Rb2KNiF6 (space group Fm-3m)
functional: r2SCAN
near-Fermi-level density of states (DOS, window half-width ≈ 0.4 eV): 0.277 states/eV per atom
spin polarisation in the vicinity of the Fermi level: 99.92 %
maximum spin magnetic moment on a single atom: 0.946 μB

ordered Ta0.25Nb0.75As0.125P0.875 (space group Pm), neutral Nb self-interstitial, 32-atom cell, from the pure elements
functional: PET-MAD-S 1.6+D3(BJ) (machine-learned potential)
formation energy: 5.78 eV

Ta2VO6 (space group P-31m), neutral missing O atom, 27-atom cell
functional: M05
calculated largest gap near E_F: 2.319 eV
calculated electronic gap between occupied and empty levels: 2.319 eV
total spin moment m_s of the cell: 9 μB
maximum spin magnetic moment on a single atom: 2.586 μB

Pt3Al (space group I4/mcm), Pd substituting for Al, 1 in 8
functional: TM
near-Fermi-level density of states (DOS, window half-width ≈ 0.4 eV): 0.749 states/eV per atom

Sb6S2Se2Te5 (space group C2/m), sheet, 2 layers
functional: HSE06+D3(BJ)
remark: doubtful: this k-mesh is coarse for a metal
ionization potential (IP): 5.23 eV

zinc-blende CdTe (space group F-43m), Pd substituting for Cd, 1 in 16
functional: PBEsol
remark: doubtful
total spin moment m_s of the cell: 0.226 μB
maximum spin magnetic moment on a single atom: 0.060 μB

La2Co2Ge2N (space group C2/m), (010) surface, 7.9 Å film
functional: vdW-DF3-opt2
remark: doubtful: it includes the strain energy of another functional's geometry
surface energy per unit area: 1.60 J/m2

NbW3S3Se5 (space group P3m1), Cl-on-S substitution (site 1 of 3), 1 in 9
functional: r2SCAN+D3(BJ)
ΔE_sub: 1.05 eV

ordered Mo1.5W0.5CrPdN (space group Fmmm)
functional: PBEsol
near-Fermi-level density of states (DOS, window half-width ≈ 0.4 eV): 0.963 states/eV per atom
spin polarisation in the vicinity of the Fermi level: 0.27 %
maximum spin magnetic moment on a single atom: 0.401 μB
E_mix (ref. Mo2CrPdN and W2CrPdN, both P4/mmm): -3.240 meV per atom

Sn4SbAs2 (space group I-42m), In substituting for Sb, 1 in 5
functional: r2SCAN+SOC
near-Fermi-level density of states (DOS, window half-width ≈ 0.4 eV): 0.287 states/eV per atom

(100)-oriented VSiSb surface (space group P4/nmm), 8.8 Å film
functional: LDA
electron work function: 4.69 eV

β-LiPb (space group Pm-3m), In substituting for Pb, 1 in 16
functional: OFR2
near-Fermi-level density of states (DOS, window half-width ≈ 0.4 eV): 0.357 states/eV per atom

Zn3Se2Te (space group Cc)
functional: r2SCAN
conduction-band effective mass: 0.12 mₑ

Zn2InPN4 (space group Pmn21), Hg substituting for In, 1 in 4
functional: PBEsol
ΔE_sub: 3.05 eV

ordered In0.2Ga0.2Al0.6P (space group Cm), neutral missing P atom (site 3 of 5), 30-atom cell, from the pure elements
functional: PET-OMat-S (machine-learned potential)
formation energy: 3.96 eV

Mg2YBiO6 (space group R3), Sb-on-Bi substitution, 1 in 4
functional: PBEsol
ΔE_sub: -2.19 eV

Zr5AlSn3 (space group P63/mcm), Si substituting for Al, 1 in 4
functional: SG4
ΔE_sub: -1.33 eV

Sc4SiGeS2 (space group P2/m)
functional: HSE06
calculated E_g: 0.00 eV

NiCu2Al2, (010) film, about 7 Å thick ({001} on the underlying tetragonal axes), with In for the outermost Al
functional: HSE06
calculated E_g: 0.00 eV

TaMn4Al3 (space group P4/mmm)
functional: PBEsol
near-Fermi-level density of states (DOS, window half-width ≈ 0.4 eV): 0.858 states/eV per atom
spin polarisation in the vicinity of the Fermi level: -64.85 %
maximum spin magnetic moment on a single atom: 1.969 μB

HgPH3 (space group P21/m), sheet, 3 layers
functional: rVV10
optical absorption of the free-standing film at λ = 589 nm: 0.004 %
optical absorption of the free-standing film at λ = 193 nm: 13.95 %

Fe3Ni20B6 (space group Fm-3m), neutral O interstitial, 29-atom cell
functional: mTASK
near-Fermi-level density of states (DOS, window half-width ≈ 0.4 eV): 0.696 states/eV per atom
spin polarisation in the vicinity of the Fermi level: -36.17 %
total spin moment m_s of the cell: 16.27 μB
maximum spin magnetic moment on a single atom: 3.474 μB

MnRhCoZn (space group F-43m), neutral antisite Co on the Zn sublattice, 32-atom cell
functional: optPBE-vdW
near-Fermi-level density of states (DOS, window half-width ≈ 0.4 eV): 1.209 states/eV per atom
spin polarisation in the vicinity of the Fermi level: 14.06 %
total spin moment m_s of the cell: 34.22 μB
maximum spin magnetic moment on a single atom: 3.120 μB

delafossite silver aluminium oxide (space group R-3m), Rh-on-Al substitution, 1 in 13
functional: r2SCAN
a-axis length: 2.893 Å
c: 18.42 Å
average nearest-neighbor distance at the 6-coordinate dopant site: 2.032 Å
relative change in mean atomic volume: 1.115 %

(001)-oriented AuSn2 surface (space group C2/c), 4.3 Å film
functional: PBEsol
electron work function: 4.20 eV

ZrAu6Ag (space group C2/m), neutral antisite Zr on the Ag sublattice, 32-atom cell, from the pure elements
functional: PET-MAD-S 1.6 (machine-learned potential)
formation energy: -1.35 eV

MnNi2Al3 (space group P4/mmm)
functional: PBEsol+DMFT
maximum dynamically screened moment of a d shell in the paramagnetic state: 2.538 μB
largest unscreened (instantaneous) d-shell local moment: 2.954 μB

ScPd5Te (space group P4/mmm), Br substituting for Te, 1 in 4
functional: r2SCAN
near-Fermi-level density of states (DOS, window half-width ≈ 0.4 eV): 0.382 states/eV per atom

(11-20)-oriented ZnIn4P4S surface (space group R3m), 6.2 Å film
functional: PBEsol
electron affinity χ: 4.64 eV

manganese aluminum (space group Pm-3m), Mg-on-Mn substitution, 1 in 16
functional: r2SCAN+rVV10
ΔE_sub: 1.02 eV

PtNiCu2 (space group I-4m2)
functional: EAM (force field)
stiffness matrix element C44: 95.87 GPa
Poisson's ratio (Voigt–Reuss–Hill average): 0.349

Ni8B3C (space group P422)
functional: BEEF-vdW
cell volume per atom: 8.8 Å³ per atom